{"compound": "CsCr2Cl6", "space_group": "Fd-3m", "method": "PBE", "largest atom-resolved magnetic moment [Bohr magnetons]": 3.08, "μ_0M_s [T]": 0.32, "absolute value of the spin polarization at EF [%]": 100, "ferromagnetic stabilization energy relative to the lowest competing magnetic order [meV per magnetic atom]": 25}